First-principles data

- near-interfacial P atom occupying one Si site in a stack of SiO$_2$ on the polar planes of 4H-SiC, 2.3 Å into the amorphous SiO2 from interface 2, the C face, (000-1), of 4H-SiC against SiO2, at a site bonded to 1 C + 3 O: TASK (remark: one site in one model; its depth differs with its charge; the same calculation in HSE06 missed its lab check) transition level above valence band of 4H-SiC (+1/-1) 2.85 eV